Simulation summary

Calculations on the (001) surface of UCr5P3 (space group P21/m) (ending in U over Cr) with DFT-r2SCAN yield a work function of 2.88 eV.